Simulation summary

According to LDA, TlBi2 [No. 191] has a density of states within about 0.2 eV of the Fermi energy of 0.466 states/eV per atom and an avg. Fermi velocity v_F of 10.91 10⁵ m/s.
According to HSE06, CsRbCu2SSe [No. 38] has a lattice constant a of 5.184 Å, a length of lattice vector b of 5.307 Å, a c of 15.06 Å, a ρ_calc of 3.658 g/cm^3 and a mean nearest-neighbor separation of 2.625 Å.
According to PBEsol, Sr2Ca2Mg2P2BiSb [No. 8] has a m_h* (harmonic average over directions) of 0.352 m_0.
At the SevenNet-l3i5 (machine-learned potential) level, CeNiHg [No. 189] (remark: without LO-TO splitting) shows a top zone-centre optical mode of 170 1/cm.
At the PET-OMat-S (machine-learned potential) level, InAl7As7Sb [No. 8] shows an enthalpy of formation of -0.4 eV/atom.
At the TPSS level, MoP (molybdenum monophosphide) [No. 194] shows a density of states within about 0.2 eV of the Fermi energy of 0.424 states/eV per atom and an avg. Fermi velocity v_F of 5.916 10⁵ m/s.
According to r2SCAN, NbSn2 [Fddd] (+1.6% biaxial strain in the (001) plane, other dimensions held) has a mean nearest-neighbor separation of 2.921 Å, a shortest Sn–neighbor distance in the first coordination shell of 2.885 Å and a distance from tin to the furthest atom in its first coordination sphere of 3.715 Å.
At the r2SCAN level, CoPd3 [Cmmm] shows a magnetization M of 0.8 μ_B/atom. When CoPd3 (phase not stated) is measured, the saturation moment per atom is 0.85 μB (extrapolated to 0 K and infinite field, magnetic induction).
According to PBEsol, Pb5Si4C3 [Pm] (at 0.5 GPa) has an atomic volume of 22 A^3/atom.
According to rSCAN, Ir3PtAl4 [No. 10] has a 589 nm reflectivity of 51.19 %, a real part of the complex refractive index at 589 nm of 2.909, a k at 589 nm of 2.926, a real part of the complex refractive index at 193 nm of 2.186 and a k at 193 nm of 1.832.
At the MACE-MPA-0 (machine-learned potential) level, MnCr2PbSe6 [No. 146] shows an atomic volume of 23 A^3/atom.
At the sX-LDA level, VSb3Se8 [No. 166] shows a magnetization M of 0.2 μ_B/atom.
At the PET-OMat-S (machine-learned potential) level, WZrSiGe3 [No. 5] shows a Voigt–Reuss–Hill shear modulus of 94.03 GPa, a VRH Young's modulus of 229.5 GPa, a ν_H of 0.220, a polycrystalline P-wave velocity of 5.451 km/s, a speed of sound (shear waves, polycrystal) of 3.265 km/s and a Debye temperature from elastic wave velocities of 423.8 K.
According to optB88-vdW, RbAlSe2O8 [No. 164] (pressure: 16 GPa) has a calculated E_g of 3.6 eV.
According to SevenNet-l3i5 (machine-learned potential), Rh2CuAl3 [No. 123] has an atomic volume of 13 A^3/atom.
According to r2SCAN, SrCaO4 [C2] has a lattice constant a of 7.021 Å, a length of lattice vector b of 3.741 Å, a c of 7.241 Å, a ρ_calc of 3.802 g/cm^3, a mean nearest-neighbor separation of 1.819 Å and an interaxial angle β in the conventional cell of 118.3 °.
At the PET-OMat-S (machine-learned potential) level, CoIn8 [No. 189] (under biaxial strain of -1.5% in the (0001) plane) shows a strain energy per atom of 1.527 meV per atom and a mean in-plane stress σ_∥ (positive = tensile) of -0.751 GPa.
According to SevenNet-l3i5 (machine-learned potential), MnFe7 [No. 225] has a polycrystalline P-wave velocity of 4.783 km/s, a speed of sound (shear waves, polycrystal) of 2.692 km/s and a Debye temperature from elastic wave velocities of 403.6 K.
According to r2SCAN, MgLu2B6 [P63/mmc] has a density of states within about 0.4 eV of the Fermi energy of 0.243 states/eV per atom and a relative energy taking the P6/mmm atomic ordering with 67% unlike-species pairs as zero of 20.78 meV per atom.
At the PBEsol level, TiMnIrRu [P4/nmm] shows a magnetization M of 1.0 μ_B/atom.
At the PET-OMat-S+D3(BJ) (machine-learned potential) level, BiTe2I4 [No. 2] shows a Voigt–Reuss–Hill shear modulus of 5.13 GPa, a VRH Young's modulus of 12.99 GPa and a ν_H of 0.265.
At the PBEsol level, WAlS4 [No. 65] shows a density of states within about 0.2 eV of the Fermi energy of 0.596 states/eV per atom.
According to r²SCAN+rVV10, TiTaFePt [F-43m] has a magnetization M of 0.3 μ_B/atom.
According to MACE-MPA-0 (machine-learned potential), Pt2VNiGe2 [No. 115] has an elastic stiffness c11 of 190.0 GPa, an elastic stiffness c12 of 135.2 GPa, an elastic stiffness c13 of 131.5 GPa, an elastic stiffness c33 of 270.8 GPa and an elastic stiffness c44 of -93.35 GPa.
At the LDA level, Si4H8N2S2 [No. 15] (ε_biax = -3% in the (100) plane, all other strains zero) shows a conduction-band effective mass of 1.00 m_0.
According to HSE12, Si4AsN3O2 [No. 1] (ordered P1 structure with 46% unlike-atom pairs) (remark: doubtful: it includes the strain energy of another functional's geometry) has a relative energy taking the P1 atomic ordering with 54% unlike-species pairs as zero of 0.001 meV per atom.
At the HSEsol level, Sr2Cu2O5 [No. 55] (under uniaxial strain of +2.4% in the [100] direction) shows a strain energy per atom of 2.936 meV per atom and a uniaxial stress (tension positive) of 3.236 GPa.
According to PBEsol, Ta8Nb2CrMo [No. 139] has a calculated E_g of 0.0 eV.
At the PBEsol level, Fe4ZnGa3 [No. 166] (under uniaxial strain of -1.6% in the [1-100] direction) shows a magnetization M of 0.5 μ_B/atom.
At the HSE06 level, K2NaTiOF5 [I4mm] shows a calculated lowest direct band-gap energy E_dir of 6.214 eV.
At the WC level, BaCu [No. 62] (remark: doubtful: it includes the strain energy of another functional's geometry) shows an enthalpy of formation of 0.0 eV/atom.
At the HSE06@PBE level, HfWO5 [No. 12] (under uniaxial strain of -0.5% in the [001] direction) shows a calculated E_g of 3.8 eV.